Calculated properties

- Ga2B2N3P [P3m1]: HSE06 (remark: doubtful: it includes the strain energy of another functional's geometry) E_f -0.42 eV/atom
- Ni2Mo2Si3Ge [P4mm]: vdW-DF-cx (remark: doubtful: it includes the strain energy of another functional's geometry) E_f -0.16 eV/atom
- Ta3Co7RuAl [P3m1]: PBEsol E_f -0.28 eV/atom
- Ti2AuAg [Pmma]: PBEsol E_f -0.29 eV/atom
- Ag3LaAs2 [P-3m1]: PET-MAD-S 1.6 (machine-learned potential) E_f -0.55 eV/atom
- Y2W [I4/mmm]: PBEsol E_f 0.49 eV/atom
- Mo2Re2S7Se [P3m1]: r²SCAN+D3(BJ) E_f -0.71 eV/atom
- Ba5Sr3Ca2Zn2 [Imm2]: r²SCAN+SOC (remark: doubtful: it includes the strain energy of another functional's geometry) E_f -0.05 eV/atom
- Pd2AuTe6 [P-31m]: vdW-DF (remark: doubtful: it includes the strain energy of another functional's geometry) E_f -0.05 eV/atom
- Rb2K2ZnBi2 [R-3m]: PBEsol E_f -0.34 eV/atom
- Rh5NiAl6 [Cmmm]: HSE06 E_f -1.23 eV/atom
- Zr2PtNi3Si4 [P-4m2]: vdW-DF2 E_f -0.56 eV/atom
- TiBi [Pm-3m]: LDA (remark: doubtful: it includes the strain energy of another functional's geometry) E_f -0.04 eV/atom
- Ta2TiNb3C6 [P3m1]: LDA (remark: doubtful: it includes the strain energy of another functional's geometry) E_f -0.01 eV/atom
- Ti4CdC3 [P6_3/mmc]: BEEF-vdW (remark: doubtful: it includes the strain energy of another functional's geometry) E_f -0.74 eV/atom
- Mn6C2O [P4_2/mnm]: r²SCAN+rVV10 E_f -0.37 eV/atom